First-principles data

isolated Nb⁰–Ag⁰ atom pair, lowest electronic state found, spin-unrestricted / scalar-relativistic MP2 (remark: unlike r2SCAN's) / net number of unpaired electrons at 0.45 Å 4 / net number of unpaired electrons at 0.5 Å 4
an isolated pair of neutral Ni and Br atoms, lowest electronic state found / scalar-relativistic r²SCAN / ε<sub>HOMO</sub>(R = 1.2 Å) -5.57 eV / ε<sub>HOMO</sub>(R = 1.3 Å) -5.31 eV / ε<sub>HOMO</sub>(R = 1.4 Å) -5.15 eV / ε<sub>HOMO</sub>(R = 1.5 Å) -5.06 eV / ε<sub>HOMO</sub>(R = 1.6 Å) -5.01 eV / ε<sub>HOMO</sub>(R = 1.8 Å) -4.98 eV
clean α-Al<sub>2</sub>O<sub>3</sub>(0001) surface, ordered monolayer of the alcohol C8H18O (R-OH → RO* + H*, R = octyl, H* on a surface anion), 5.11 molecules per nm², 1 per cell / r²SCAN+rVV10 on rev-vdW-DF2 geometries (remark: this kind of calculation missed its lab check; such changes were mostly too negative) / ΔΦ (vacuum level shift, no band bending) 1.31 eV
La–Ge co-doped polar o-phase ZrO<sub>2</sub> (Pca2_1) with La on 6.25% and Ge on 3.12% of cation sites, compensated by vacancies on 1.56% of O sites, stress-free, one quasi-random Zr29La2GeO63 cell / LDA / tr(ε^S)/3 (static, relative) 29.8 / static dielectric tensor component ε<sub>11</sub> at fixed strain, with 1 along the long axis a 24.5 / low-frequency dielectric constant along [010], clamped cell 29.0 / static k value along the polar c axis at fixed strain 35.8
SiBr<sub>2</sub>Cl<sub>2</sub>_ad → SiBr<sub>2</sub>Cl_ad + Cl_ad on TiSi<sub>2</sub>(021) (C49 phase, Si termination, axes b > c > a) / harmonic transition-state theory on RPBE//rev-vdW-DF2 / base-10 logarithm of the per-site reverse rate constant in s⁻¹ at 300 °C and unit coverages -1.2 / base-10 logarithm of the reactive sticking coefficient at 300 °C -14.7
gas-phase dipolar dissociation e⁻ + Co(CO)<sub>2</sub>(NO)(OH<sub>2</sub>) → Co(CO)<sub>2</sub>(NO)⁻ + H<sub>2</sub>O⁺ + e⁻ / r²SCAN-D4//ωB97X-D3(BJ) (remark: not checked against measurements) / minimum energy thermochemically required for the reaction at 0 K 10.92 eV
Hf<sub>0.5</sub>Zr<sub>0.5</sub>O<sub>2</sub> in the monoclinic P21/c phase with cation-site fractions of 6.25% Al and 6.25% Ga and a compensating O-site vacancy fraction of 3.12%, stress-free, one quasi-random Hf14Zr14Al2Ga2O62 cell / r²SCAN+rVV10 (remark: not checked against measurements) / smallest pseudocubic lattice constant 5.087 Å / intermediate-length cell edge in the pseudocubic setting 5.141 Å / length of the longest pseudocubic cell edge 5.280 Å
O-covered Pt(111) at a coverage of 11.2 O atoms/nm², starting from the clean surface, reaction O(g) → O(surface), 0.80 nm² cell / rev-vdW-DF2//r²SCAN+rVV10 (remark: r2SCAN+rVV10 missed its lab check; a rebuilt layer, which a real surface needn't reach; r2SCAN+rVV10's magnetism here may be an artefact) / ΔE<sub>r</sub> averaged over coverage from 0 to this value -4.01 eV
gas-phase reaction SiH3(NiPr2) + HF → SiH2F(NiPr2) + H2 / PBE0-D3(BJ) / magnitude of the imaginary vibrational frequency at the first-order saddle point 1030 cm^-1 / R<sub>TS</sub>(F-H) for bond breaking 1.212 Å / R<sub>TS</sub>(Si-H) for bond breaking 1.726 Å / r<sub>TS</sub>(H-H, forming) 0.957 Å / internuclear distance of the partially formed Si-F bond in the activated complex 2.019 Å
monoclinic Ga<sub>2</sub>O<sub>3</sub>, Fe-for-Ga substitution (FeGa), charge 0, spin 5/2, on the Ga site with 6 O at a mean 2.00 Å, about Cs symmetry, nucleus: Ga with 6 O at 1.94 to 2.07 Å, 3.05 Å from the atom with the most spin, mean of 2 alike / HSE06 (remark: the isotropic part lacks core polarization) / gallium-69 contact hyperfine constant 3.55 MHz / ⁶⁹Ga anisotropic hyperfine parameter b (A∥ = a + 2b) 0.71 MHz
cleavage of acac* into CH<sub>3</sub>C(O)CC(CH<sub>3</sub>)O* and H* on Al/Ni-terminated NiAl(110), acac: acetylacetonate / RPBE//rev-vdW-DF2 (remark: not checked against measurements) / ΔE<sub>r</sub> (each adsorbed species calculated separately) 0.21 eV
amorphous InGaZnO4, Zn atom (bonded to 5 O; 3.72 Å from the defect) at an O vacancy holding one H (charge -1; as H on metal; the missing O was bonded to 2 In and 1 Zn; nearest metals In at 2.0 Å, In at 2.1 Å, Zn at 2.4 Å, Ga at 2.8 Å and Ga at 2.9 Å) / r²SCAN (remark: not checked against measurements; a learned potential made the glass; metals trap two of the electrons, and in HSE06 such forms are almost never as stable as charge +1; without the cell's charged background, about 0.2 eV higher per unit of positive charge; with the core hole its sign may differ) / initial-state contribution to the Zn 1s binding energy shift from the average over Zn atoms in the defect-free film 0.32 eV / defect-induced initial-state shift in the Zn 1s binding energy of the same atom 0.28 eV
Al at the Rh/β-Si<sub>3</sub>N<sub>4</sub> coincidence phase boundary, (111) plane of Rh against (0001) plane of β-Si<sub>3</sub>N<sub>4</sub>, one solute atom per 1.56 nm², matched at 25:3 surface cells, rotated by 30°, Si3N4 strained by 2% and 2% / GGA-PBEsol (remark: not checked against measurements; an idealized interface, with no sites tried inside the Si3N4) / ΔE<sub>seg</sub> for the most stable segregation site, bulk Rh substitutional reference (negative = attractive) -0.34 eV
Ga-Zn-O in the amorphous phase (Ga:Zn at. ratio 1:5), Zn atom (with a share of the trapped electrons; neighbours O at 2.00, 2.00 and 2.18 Å; nearest metal Zn at 2.41 Å; 2.6 Å from the defect) at interstitial H (charge -1; as a hydroxyl; nearest metals Zn at 2.5 Å, Zn at 2.5 Å, Zn at 2.6 Å, Zn at 2.6 Å and Zn at 3.1 Å) / r²SCAN (remark: such values missed their lab check; a learned potential made the glass; metals trap two of the electrons, and in HSE06 such forms are almost never as stable as charge +1; includes a lasting rearrangement of the glass) / zinc-67 quadrupolar coupling C_Q 19.2 MHz / η<sub>Q</sub> 0.34
isolated H⁰–He⁰ atom pair, lowest electronic state found, positive if the He end is positive / scalar-relativistic r²SCAN / dipole moment at R = 0.25 Å 0.73 D / dipole moment at R = 0.3 Å 1.45 D / dipole moment at R = 0.35 Å 2.55 D / dipole moment at R = 0.4 Å 3.90 D / dipole moment at R = 0.45 Å 4.56 D / dipole moment at R = 0.5 Å 4.41 D
4H-SiC, N–vacancy defect pair (NC–VSi), 4H polytype, charge -1, spin 1, on the hexagonal site of C and the quasi-cubic site of Si, about Cs symmetry, nucleus: C with 3 Si at 1.82 to 1.84 Å, with the most spin, mean of 2 alike / PBEsol on HSE06 geometries / isotropic ¹³C hyperfine coupling constant 46.4 MHz / ¹³C anisotropic hyperfine parameter b (A∥ = a + 2b) 21.1 MHz / Voronoi atomic spin population ρ 0.495 electrons